According to r2SCAN, Ta2MoCo (P4/mmm) has an average Bader charge of Ta of 0.75 e, an average Bader charge of Mo of -0.62 e and an average Bader charge of Co of -0.87 e.
According to r2SCAN, tetragonal Ta3Mn3C (I41md, No. 109) has an average Bader charge of Ta of 1.01 e, an average Bader charge of Mn of -0.30 e and an average Bader charge of C of -2.11 e.
At the r2SCAN level, trigonal Tl2Rh2SnS6 (P-31m, No. 162) shows an average Bader charge of Tl of 0.64 e, an average Bader charge of Rh of 0.62 e, an average Bader charge of Sn of 1.64 e and an average Bader charge of S of -0.69 e.
According to r2SCAN, tetragonal Y4BSeS2 (I-4m2, No. 119) has an average Bader charge of Y of 1.76 e, an average Bader charge of B of -2.27 e, an average Bader charge of Se of -1.57 e and an average Bader charge of S of -1.59 e.